First-principles data

zinc-blende ZnS (F-43m), interstitial Na; r²SCAN; net atomic charge of Na from Bader analysis, defect charge state +1: 0.81 e